Formula, Space group, Theory, f → unoccupied band transition energy within Hubbard-I [eV]
CeRh6Si4, P-6m2, GGA-PBEsol, 1.2
Ca2NdMg4Ge4, Immm, GGA-PBEsol, 5.4